Calculated properties

Q: What does DFT-r2SCAN give for Mg2NiSe4 (Imma)?
A: The volume is 22.0 Å^3/atom.

Q: What does DFT (LDA) give for Pd5Co3 (P4/mmm) ((001) in-plane biaxial strain of -3%)?
A: The volume is 12.5 Å^3/atom.

Task: estimate the HSE12s result for VTiCSi (P-3m1).
Answer: volume 11.7 Å^3/atom

Q: What does DFT-HSE06 give for ordered Ba0.25Sr0.5Ca0.25MgCd2Co (I4/mmm)?
A: The volume is 24.4 Å^3/atom.